{"compound": "TiRuO4", "space_group": "Cmmm", "system": "(010) surface, 13.2 Å film", "method": "PBEsol", "net magnetic moment μ [μ_B/atom]": 0.13}
{"compound": "PdNiAu2", "space_group": "P4/mmm, #123", "method": "RPBE", "net magnetic moment μ [μ_B/atom]": 0.14}
{"compound": "TiBrCl", "space_group": "P4/nmm, #129", "method": "WC", "net magnetic moment μ [μ_B/atom]": 0.67}
{"compound": "BiVP2Br2", "space_group": "Pm, #6", "method": "LDA", "net magnetic moment μ [μ_B/atom]": 0.00}
{"compound": "VPd3Ni2Si2Ge", "space_group": "Pm", "method": "PBEsol", "net magnetic moment μ [μ_B/atom]": 0.16}
{"compound": "RhCo", "space_group": "P63/mmc", "system": "(10-10) surface, 4.5 Å film", "method": "PBEsol", "net magnetic moment μ [μ_B/atom]": 1.25}
{"compound": "hcp Co", "space_group": "P63/mmc", "system": "(0001) surface, 14.1 Å film", "method": "PW91", "net magnetic moment μ [μ_B/atom]": 1.58}
{"compound": "VNiSi(110)", "space_group": "F-43m, #216", "system": "3.8-Å-thick slab", "method": "PBE", "net magnetic moment μ [μ_B/atom]": 0.33}
{"compound": "Pb2RuTaO6", "space_group": "P4/mmm", "method": "PBEsol", "net magnetic moment μ [μ_B/atom]": 0.10}
{"compound": "Co2Pd", "space_group": "I4/mmm, #139", "method": "PBEsol", "net magnetic moment μ [μ_B/atom]": 1.23}
{"compound": "Cu2Sb-type MnAlGe(100)", "space_group": "P4/nmm, #129", "system": "3.8-Å-thick slab", "method": "LDA", "net magnetic moment μ [μ_B/atom]": 1.05}
{"compound": "PdNi2", "space_group": "P-3m1", "system": "(10-10) surface, 6.9 Å film", "method": "PBE", "remark": "doubtful", "net magnetic moment μ [μ_B/atom]": 0.58}
{"compound": "γ′-TiCo3(111)", "system": "8.2-Å-thick slab", "method": "PBEsol", "net magnetic moment μ [μ_B/atom]": 0.73}
{"compound": "α-Sr2VO4(001)", "system": "18.8-Å-thick slab", "method": "PBEsol", "net magnetic moment μ [μ_B/atom]": 0.11}
{"compound": "Ag2FeNi3O8", "space_group": "R-3m, #166", "method": "PBEsol", "net magnetic moment μ [μ_B/atom]": 0.03}
{"compound": "trirutile CoTa2O6(001)", "system": "18.0-Å-thick slab", "method": "r2SCAN", "net magnetic moment μ [μ_B/atom]": 0.33}
{"compound": "VOCl", "space_group": "Pmmn, #59", "system": "two-dimensional structure, 1 ML", "method": "LDA", "net magnetic moment μ [μ_B/atom]": 0.67}
{"compound": "MnCoPdNi", "space_group": "Pmm2", "system": "(110) surface, 4.2 Å film", "method": "revPBE", "net magnetic moment μ [μ_B/atom]": 1.68}
{"compound": "Ni(111)", "system": "12.2-Å-thick slab", "method": "LDA", "remark": "doubtful", "net magnetic moment μ [μ_B/atom]": 0.63}
{"compound": "2H-VTe2", "method": "rev-vdW-DF2", "net magnetic moment μ [μ_B/atom]": 0.28}
{"compound": "MnBi(10-10)", "space_group": "P63/mmc, #194", "system": "14.6-Å-thick slab", "method": "PBEsol", "net magnetic moment μ [μ_B/atom]": 1.72}
{"compound": "GdPt3", "system": "(111) surface slab, thickness ≈ 9 Å, La substituted for the outermost Gd", "method": "r2SCAN", "net magnetic moment μ [μ_B/atom]": 0.89}
{"compound": "RhCo2(10-10)", "space_group": "P-3m1, #164", "system": "4.5-Å-thick slab", "method": "PBEsol", "net magnetic moment μ [μ_B/atom]": 1.30}
{"compound": "L10 NiFe", "method": "RPBE", "net magnetic moment μ [μ_B/atom]": 1.62, "experimental value": "Fe0.5Ni0.5 (alloy, Fm-3m): saturation moment per atom = 1.56 μB (single crystal, 300 K, disordered, volume magnetization)"}
{"compound": "FeSO4F", "space_group": "C2/c", "method": "r2SCAN", "remark": "not the ground state", "net magnetic moment μ [μ_B/atom]": 0.71}
{"compound": "FeB-type MnB", "space_group": "Pnma", "system": "(001) surface, 8.2 Å film", "method": "LDA", "net magnetic moment μ [μ_B/atom]": 0.73}
{"compound": "Fe", "space_group": "Im-3m", "method": "PBE", "net magnetic moment μ [μ_B/atom]": 2.04, "experimental value": "saturation moment per atom = 2.22 μB (bulk)"}
{"compound": "CoNi3O6", "space_group": "R3, #146", "method": "r2SCAN", "net magnetic moment μ [μ_B/atom]": 0.30}
{"compound": "FeCo4", "space_group": "C2/m, #12", "method": "PBEsol", "net magnetic moment μ [μ_B/atom]": 1.79, "experimental value": "Fe0.2Co0.8 (alloy): saturation moment per atom = 1.95 μB"}
{"compound": "VSSe", "space_group": "P63mc, #186", "system": "two-dimensional structure, N = 2 layers", "method": "PBE+D3(BJ)", "net magnetic moment μ [μ_B/atom]": 0.30}
{"compound": "CoPd", "space_group": "R-3m", "system": "(11-20) surface, 8.0 Å film", "method": "PBE", "net magnetic moment μ [μ_B/atom]": 1.11}
{"compound": "CoPt3Ni2", "space_group": "P4/mmm, #123", "method": "PBEsol", "net magnetic moment μ [μ_B/atom]": 0.70}